DFT results

In experiments on ZrS2 (P-3m1), the band gap is 1.68 eV (n-type). HSE06@PBE predicts that the (001) facet of zirconium disulfide (P2_1/c, no. 14) (12.4 Å slab) has a calculated band gap of 2.02 eV.
Experiment gives Co (Fm-3m) a mean surface energy of 2.282 J/m² (high temperature, near melting point). PW91 predicts that the (001) facet of beta-cobalt (20.8 Å slab) (remark: doubtful: it includes the strain energy of another functional's geometry) has a surface energy of 2.80 J/m².